Simulation summary

## cubic zinc sulfide, Ag(Zn), spin magnetic moments of 2 and 1 μB in charge states +1 and 0, respectively
DD-r2SCAN results
remark: such values missed their lab check
effective phonon energy (charge +1, along the +1/0 configuration coordinate): 14 meV
relaxation energy (charge 0, from the geometry of charge +1): 0.20 eV
Huang Rhys factor (charge 0, from the geometry of charge +1): 9.3
effective phonon energy (charge 0, along the +1/0 configuration coordinate): 16 meV
emission width at 0 K (electron capture at charge +1): 0.17 eV

## diamond cubic silicon, Al(Si)–B(Si) pair, spin magnetic moments of 1 and 0 μB in charge states -1 and -2, respectively
DD-r2SCAN results
remark: the pair isn't bound at some charges; such values missed their lab check
effective phonon energy (charge -1, along the -1/-2 configuration coordinate): 32 meV
relaxation energy (charge -2, from the geometry of charge -1): 0.15 eV
Huang Rhys factor (charge -2, from the geometry of charge -1): 3.7
effective phonon energy (charge -2, along the -1/-2 configuration coordinate): 41 meV
emission width at 0 K (electron capture at charge -1): 0.19 eV

## cubic yttrium oxide, Cu(Y), Y site, CN = 6 (O), d_avg = 2.28 Å, M = 2 μB (q = +2), 1 μB (q = +1)
HSE results
remark: the same atoms are lower as another defect; such values missed their lab check
effective phonon energy (charge +2, along the +2/+1 configuration coordinate): 33 meV
relaxation energy (charge +1, from the geometry of charge +2): 1.17 eV
Huang Rhys factor (charge +1, from the geometry of charge +2): 28
effective phonon energy (charge +1, along the +2/+1 configuration coordinate): 36 meV
emission width at 0 K (electron capture at charge +2): 0.49 eV

## α-alumina, F(O)–H(i) pair, net spin moment: 1 μB for charge +3, 0 μB for charge +2, metastable defect configuration for charge +3
HSE results
remark: the pair isn't bound at some charges; such values missed their lab check
effective phonon energy (charge +3, along the +3/+2 configuration coordinate): 56 meV
relaxation energy (charge +2, from the geometry of charge +3): 1.57 eV
Huang Rhys factor (charge +2, from the geometry of charge +3): 23
effective phonon energy (charge +2, along the +3/+2 configuration coordinate): 62 meV
emission width at 0 K (electron capture at charge +3): 0.81 eV

## hexagonal gallium nitride, Be(Ga)–Mg(Ga) pair, spin magnetic moments of 1 and 0 μB in charge states -1 and -2, respectively
HSE results
remark: the pair isn't bound at some charges; such values missed their lab check
effective phonon energy (charge -1, along the -1/-2 configuration coordinate): 41 meV
relaxation energy (charge -2, from the geometry of charge -1): 0.69 eV
Huang Rhys factor (charge -2, from the geometry of charge -1): 13
effective phonon energy (charge -2, along the -1/-2 configuration coordinate): 49 meV
emission width at 0 K (electron capture at charge -1): 0.48 eV